First-principles data

With r²SCAN+U, we obtain for Be₂Cr₃F₁₃ (space group R3̄m) a mass per unit volume of 2.03 g/cm^3 and an energy relative to competing phases of 29 meV atom⁻¹. Calculations on caesium copper trichloride (CsCuCl₃) (space group Pbcn) with r2SCAN meta-GGA yield a mass per unit volume of 3.59 g/cm^3, an energy relative to competing phases of -15 meV atom⁻¹ and an atomisation energy per atom of 3.10 eV per atom. Calculations on Zr₅TaC₃ (space group P31m) with r2SCAN meta-GGA yield a mass per unit volume of 7.46 g/cm^3 and an atomisation energy per atom of 7.24 eV per atom. With r2SCAN meta-GGA, we obtain for KSr₂ScSe₄ (space group Cmmm) a mass per unit volume of 4.17 g/cm^3 and an atomisation energy per atom of 4.42 eV per atom. Calculations on Ta2VNi3 (space group P63/mmc) with r2SCAN meta-GGA yield a mass per unit volume of 12.39 g/cm^3, an energy relative to competing phases of 9 meV atom⁻¹, an atomisation energy per atom of 6.03 eV per atom and a density of states at the Fermi level of 0.73 per eV per atom. With GGA-PBE, we obtain for LiSr₂TlGe₂ (space group Pmc2₁) a mass per unit volume of 5.56 g/cm^3, an energy relative to competing phases of 41 meV atom⁻¹, an atomisation energy per atom of 2.84 eV per atom and a density of states at the Fermi level of 0.21 per eV per atom. Calculations on La2Ge2Te (space group I4/mmm) with GGA-PBE yield a mass per unit volume of 6.50 g/cm^3, an energy relative to competing phases of 157 meV atom⁻¹, an atomisation energy per atom of 4.58 eV per atom and a density of states at the Fermi level of 0.48 per eV per atom. Calculations on CrSeCl (space group Pmmn) with GGA-PBE yield a mass per unit volume of 3.61 g/cm^3 and an atomisation energy per atom of 3.54 eV per atom. With GGA-PBE, we obtain for silylsodium (NaSiH₃) (space group R3m) a mass per unit volume of 0.97 g/cm^3 and an atomisation energy per atom of 2.51 eV per atom. With r²SCAN+U, we obtain for KCuMn2O6 (space group C2/m) a mass per unit volume of 3.73 g/cm^3 and an energy relative to competing phases of -50 meV atom⁻¹. Calculations on Sr₂Pd₃O₄Cl₂ (space group I4/mmm) with r2SCAN meta-GGA yield a mass per unit volume of 5.01 g/cm^3, an energy relative to competing phases of 253 meV atom⁻¹, an atomisation energy per atom of 4.19 eV per atom and a density of states at the Fermi level of 0.39 per eV per atom. Calculations on CaZn₂Ge₂ (space group I4/mmm) with r²SCAN+rVV10 yield a mass per unit volume of 5.55 g/cm^3, an energy relative to competing phases of 15 meV atom⁻¹, an atomisation energy per atom of 3.12 eV per atom and a density of states at the Fermi level of 0.22 per eV per atom. Calculations on ZrTi2TaB6 (space group Amm2) with r2SCAN meta-GGA yield a mass per unit volume of 7.18 g/cm^3, an energy relative to competing phases of 30 meV atom⁻¹, an atomisation energy per atom of 7.00 eV per atom and a density of states at the Fermi level of 0.19 per eV per atom. Calculations on SnMoF₆ (space group R3̄) with r²SCAN+U yield a mass per unit volume of 4.17 g/cm^3 and an energy relative to competing phases of 141 meV atom⁻¹. With r2SCAN meta-GGA, we obtain for Hg₃O(SO₄) (space group R3m) (no spin) a mass per unit volume of 8.19 g/cm^3 and an atomisation energy per atom of 2.92 eV per atom. With r²SCAN+rVV10, we obtain for Cu2O(SO4) (space group C2/m) a mass per unit volume of 4.25 g/cm^3, an energy relative to competing phases of 25 meV atom⁻¹ and an atomisation energy per atom of 4.32 eV per atom. Experimentally, it has a density of 4.171 g/cm³ (dolerophanite, 298 K, X-ray density, X-ray diffraction). Calculations on CsVN₂ (space group Fd3̄m) with GGA-PBE yield a mass per unit volume of 4.79 g/cm^3, an energy relative to competing phases of -133 meV atom⁻¹ and an atomisation energy per atom of 4.92 eV per atom. With r2SCAN meta-GGA, we obtain for Ni2Zr3S6 (space group R3) a mass per unit volume of 4.78 g/cm^3, an energy relative to competing phases of -1 meV atom⁻¹ and an atomisation energy per atom of 5.51 eV per atom. Calculations on Cs₅GdSe₄ (space group P4̄m2) with GGA-PBE yield a mass per unit volume of 3.68 g/cm^3, an energy relative to competing phases of 53 meV atom⁻¹ and an atomisation energy per atom of 3.07 eV per atom. Calculations on Sc₂ZrSe₄S (space group C2/m) with r²SCAN+rVV10 yield a mass per unit volume of 4.56 g/cm^3, an energy relative to competing phases of 38 meV atom⁻¹ and an atomisation energy per atom of 5.37 eV per atom. Calculations on Rh2O3(II)-type gallium sesquioxide (no spin) with r²SCAN+U yield a mass per unit volume of 6.63 g/cm^3. When Ga2O3 (corundum, R-3c) is measured, the density is 6.44 g/cm³ (calculated from unit cell). Calculations on LiTlS (space group P4/nmm) with r2SCAN meta-GGA yield a mass per unit volume of 6.07 g/cm^3 and an atomisation energy per atom of 3.14 eV per atom. With r2SCAN meta-GGA, we obtain for CsAgH₂ (space group Fd3̄m) a mass per unit volume of 5.14 g/cm^3, an energy relative to competing phases of 2 meV atom⁻¹ and an atomisation energy per atom of 2.19 eV per atom. With r²SCAN+U+rVV10, we obtain for Mn₄AsCl₅ (space group Pmm2) a mass per unit volume of 3.35 g/cm^3 and an energy relative to competing phases of 98 meV atom⁻¹. Calculations on YSc₄Si₃ (space group P3̄1m) with GGA-PBE yield a mass per unit volume of 3.51 g/cm^3, an energy relative to competing phases of 37 meV atom⁻¹, an atomisation energy per atom of 5.02 eV per atom and a density of states at the Fermi level of 0.69 per eV per atom. Calculations on Hf₂F (space group R3̄m) with r²SCAN+rVV10 yield a mass per unit volume of 11.59 g/cm^3, an atomisation energy per atom of 6.34 eV per atom and a density of states at the Fermi level of 0.416 per eV per atom. With r2SCAN meta-GGA, we obtain for CsScO2 (space group Fd-3m) a mass per unit volume of 3.81 g/cm^3, an energy relative to competing phases of 32 meV atom⁻¹ and an atomisation energy per atom of 5.45 eV per atom. Calculations on FeGaF₆ (space group Fm3̄m) with r2SCAN meta-GGA yield a mass per unit volume of 3.60 g/cm^3, an energy relative to competing phases of 31 meV atom⁻¹ and an atomisation energy per atom of 4.33 eV per atom. With r²SCAN+rVV10, we obtain for CsLiBeO₂ (space group Pbcm) a mass per unit volume of 3.82 g/cm^3, an energy relative to competing phases of 58 meV atom⁻¹ and an atomisation energy per atom of 4.57 eV per atom. Calculations on BaHg₂F₆ (space group I4/mmm) with r2SCAN meta-GGA yield a mass per unit volume of 7.57 g/cm^3, an energy relative to competing phases of 41 meV atom⁻¹ and an atomisation energy per atom of 3.34 eV per atom. With r2SCAN meta-GGA, we obtain for Na₄SnO₃ (space group Cc) a mass per unit volume of 3.27 g/cm^3 and an energy relative to competing phases of -33 meV atom⁻¹. Calculations on AgAsP₃Br (space group P2₁) with r2SCAN meta-GGA yield a mass per unit volume of 4.16 g/cm^3, an energy relative to competing phases of 21 meV atom⁻¹ and an atomisation energy per atom of 3.01 eV per atom.